Computed values

HfSn3S3Se5 (Pm), -1.5% (001) biaxial strain by PBE+D3(BJ) => largest Se–ligand distance in the first coordination shell 2.741 angstrom, relative change in the (001) interplanar spacing 1.202 %
SrCaRu2O6 (Imm2), ε_[100] = +1%, uniaxial by PBEsol => total magnetic moment per atom 0.35 μB/atom
WMoO6 (Imma), at a pressure of 3 GPa by HSE06@PBE => theoretical bandgap 1.81 eV
BaSr2Nb3O9 (P4/mmm) by SCAN (remark: doubtful) => density of electronic states g(E) within roughly 0.4 eV on either side of the Fermi level 0.241 states/eV per atom
NbV (Cmmm), -2.4% (010) biaxial strain by PBEsol => volume 15.0 Å^3/atom
K2BiSbTe4 (C2/m) by PBE0 => theoretical E_g^dir 2.502 eV
Ga2ScBN4 (P3m1) by r2SCAN+rVV10 => theoretical E_g^dir 2.644 eV
In4Sb3As (P-43m) by PBEsol => volume 33.0 Å^3/atom
C54 TiSi2 (Fddd) by LDA => density of electronic states g(E) within roughly 0.2 eV on either side of the Fermi level 0.368 states/eV per atom
Mg2ZrVS6 (R3) by PBE => mass density 3.186 g/cc, average nearest-neighbour interatomic distance 2.445 angstrom, lattice parameter along the a axis 6.313 angstrom, c-axis length 17.36 angstrom, V-site bond length averaged over the 6 nearest neighbours 2.414 angstrom
In3Al2P5 (R3m), ε_[0001] = +2.4%, uniaxial by GFN1-xTB (tight binding) => E_strained − E_unstrained 4.376 meV atom⁻¹, uniaxial stress σ (positive in tension) 2.382 GPa
chromium nitride (I4/mmm) by PBE => lattice parameter along the a axis 2.932 angstrom, c-axis length 4.119 angstrom, mass density 6.192 g/cc, average nearest-neighbour interatomic distance 2.060 angstrom [expt.: CrN (fcc, Fm-3m): density = 6.12 g/cm³]
Al2B3N4P (Cm) by PET-OMAD-S (machine-learned potential) => E_f -0.80 eV per atom
cubic SrTiO3 (Pm-3m), +2% uniaxial strain along [110], other dimensions held by PBEsol => average nearest-neighbour interatomic distance 2.117 angstrom, shortest Ti nearest-neighbour distance 1.948 angstrom, largest Ti–ligand distance in the first coordination shell 1.967 angstrom
ZrTi2Mo2N5 (C2/m), -3% (001) biaxial strain by PBE => density of electronic states g(E) within roughly 0.2 eV on either side of the Fermi level 0.441 states/eV per atom, E_strained − E_unstrained 37.06 meV atom⁻¹, average in-plane stress (tensile positive) -19.83 GPa
FeNiO2 (C2/m) by revPBE => maximum local spin moment 3.520 μ_B